Computed values

Compound	System	Theory	Remark	Adsorption energy for molecular (undissociated) adsorption, negative if favourable [eV]
amorphous Si3N4 with 4.3 NH2 and 4.3 NH per nm²	tricarbonyl(1,3-cyclohexadiene)ruthenium adsorbed on a full inhibitor layer of butanal (bound by butanal → C4H8O*; 0.9 per nm²), 1.16 nm² cell	ωB97M-V//r2SCAN+rVV10	not checked against measurements; one patch of a glass that a learned potential made; the slab has a lower form	-0.88
bare Ru(0001)	(ethylcyclopentadienyl)(pyrrolyl)ruthenium adsorbed, 1.01 nm² cell	optB88-vdW//r2SCAN+rVV10	not checked against measurements; crowded by its periodic images; the adsorbed molecule has a nearly broken bond	-3.88
amorphous Al<sub>2</sub>O<sub>3</sub> with 7.2 OH/nm²	AsH3 adsorbed, 1.11 nm² supercell	optB88-vdW//r2SCAN+rVV10	not checked against measurements; one patch of a glass that a learned potential made; the slab has a lower form	-0.42
amorphous HfO2 with 6.7 F per nm²	butanethiol adsorbed, 1.19 nm² cell	ωB97M-V//r2SCAN+rVV10	not checked against measurements; includes a rearrangement of the surface; one patch of a glass that a learned potential made; the slab has a lower form	-1.39
clean Cu(111)	HfCl4 adsorbed on a full inhibitor layer of methanesulfonic acid (bound by MeSO3H → CH3SO3* + ½ H2; 5.4 per nm²), less one molecule per cell,, 1.48 nm² supercell	optB88-vdW//r2SCAN+rVV10	not checked against measurements; the inhibitors move aside, over an unknown barrier; the reference layer relaxed to a lower form	-2.13
amorphous SiO<sub>2</sub> with 4.1 OH/nm²	MoCl5 adsorbed on a full inhibitor layer of phenylphosphonic acid (bound by PhPO3H2 + OH* → PC6H6O3* + H2O; 3.4 per nm²), 1.45 nm² supercell	r2SCAN+rVV10	not checked against measurements; one patch of a glass that a learned potential made; the slab has a lower form	-0.63
bare C54-phase TiSi<sub>2</sub>(001)	tricarbonyl(trimethylenemethane)ruthenium adsorbed on a full inhibitor layer of acetic acid (bound by AcOH → C2H3O2* + H*; 3.2 per nm²), 1.57 nm² supercell	rev-vdW-DF2//r2SCAN+rVV10	not checked against measurements; the slab has a lower form	-0.62
clean W(110)	bis(ethylcyclopentadienyl)ruthenium adsorbed on a full inhibitor layer of trimethoxy(propyl)silane (bound by Si(nPr)(OMe)3 → SiC5H13O2* + CH2O* + ½ H2; 2.0 per nm²), less one molecule per cell,, 1.48 nm² supercell	rev-vdW-DF2//r2SCAN+rVV10	not checked against measurements; the reference layer relaxed to a lower form	-1.54
clean Co(0001)	MoO2Cl2 adsorbed on a full inhibitor layer of butanethiol (bound by BuSH → C4H9S* + ½ H2; 6.1 per nm²), 1.47 nm² supercell	optB88-vdW//r2SCAN+rVV10	not checked against measurements	-0.58
Cl-terminated Si<sub>0.5</sub>Ge<sub>0.5</sub>(100)-(2×1) (one Cl per dimer atom)	SiH2Cl2 adsorbed, 1.22 nm² supercell	optB88-vdW//r2SCAN+rVV10	not checked against measurements; one random arrangement of the alloy	-0.33
TiN (100), bare	MoO2Cl2 adsorbed on a full inhibitor layer of acetic acid (bound by AcOH → C2H3O2* + ½ H2; 5.6 per nm²), 1.78 nm² supercell	r2SCAN+rVV10	not checked against measurements; the adsorbed precursor is ionized, so this holds only at about one per cell	-0.81
hydroxylated monoclinic ZrO2(-111), with 4.5 bridging OH per nm²	MoCl5 adsorbed on a full inhibitor layer of aniline (bound by aniline + OH* → C6H6N* + H2O; 2.3 per nm²), less one molecule per cell,, 1.33 nm² cell	HSE06-D3(BJ)//r2SCAN+rVV10	not checked against measurements; includes a rearrangement of the surface	-3.26
amorphous InGaZnO<sub>4</sub> with 6.9 OH/nm²	HfCl4 adsorbed, 1.16 nm² supercell	ωB97M-V//r2SCAN+rVV10	not checked against measurements; includes a rearrangement of the surface; one patch of a glass that a learned potential made; the adsorbed molecule has a nearly broken bond; the slab has a lower form	-3.44
clean Mo(110)	tricarbonyl(trimethylenemethane)ruthenium adsorbed, 1.12 nm² supercell	r2SCAN+rVV10	the adsorbed molecule has a nearly broken bond	-5.73
Cu2O(100) with 5.6 bridging OH per nm² (a model of copper's native oxide)	MoCl5 adsorbed on a full inhibitor layer of (dimethylamino)trimethylsilane (bound by SiMe3(NMe2) + H* → SiC3H9* + C2H7N; 2.8 per nm²), 1.43 nm² cell	HSE06-D3(BJ)//r2SCAN+rVV10	not checked against measurements; its electronic state is in doubt; the adsorbed precursor is ionized, so this holds only at about one per cell	-0.79